| Crystal | Symmetry | Case | Theory | Remark | Result |
|---|---|---|---|---|---|
| BaCu2SiTe4 | I222, #23 | holes | HSE06 + SOC | - | Seebeck coefficient at 600 K (doping 1e+18 per cm³) 476 μV/K; Seebeck coefficient at 600 K (doping 1e+19 per cm³) 287 μV/K; Seebeck coefficient at 600 K (doping 1e+20 per cm³) 116 μV/K |
| n = 3 Ruddlesden-Popper Ca4Ti3O10 | - | holes | r2SCAN + SOC | The holes are so heavy that they may hop rather than move in bands, which the calculation assumes | Seebeck coefficient at 600 K (doping 1e+18 per cm³) 836 μV/K; Seebeck coefficient at 600 K (doping 1e+19 per cm³) 638 μV/K; Seebeck coefficient at 600 K (doping 1e+20 per cm³) 439 μV/K; Seebeck coefficient at 600 K (doping 1e+21 per cm³) 240 μV/K |
| Ti3SnO8 | P2, #3 | holes | HSE06 + SOC | - | Seebeck coefficient at 600 K (doping 1e+18 per cm³) 800 μV/K; Seebeck coefficient at 600 K (doping 1e+19 per cm³) 602 μV/K; Seebeck coefficient at 600 K (doping 1e+20 per cm³) 405 μV/K; Seebeck coefficient at 600 K (doping 1e+21 per cm³) 219 μV/K |
| Cu2HgSnTe3Se | Cm, #8 | holes | r2SCAN + SOC | The undoped crystal's own electrons and holes change the coefficient by 10 μV/K or more up to 10²⁰ per cm³ at 300 K, up to 10²⁰ at 600 K and up to 10²⁰ at 900 K, and the second set's often at heavier doping and lower temperature too. Those values, of which some even have their sign reversed, hang on the overlap, and on giving electrons and holes the same relaxation time. r2SCAN can close a real gap. HSE06 gives these bands a gap of 0.15 eV | Seebeck coefficient at 600 K (doping 1e+18 per cm³) -8 μV/K; Seebeck coefficient at 600 K (doping 1e+19 per cm³) -1 μV/K; Seebeck coefficient at 600 K (doping 1e+20 per cm³) 51 μV/K; Seebeck coefficient at 600 K (doping 1e+21 per cm³) 77 μV/K |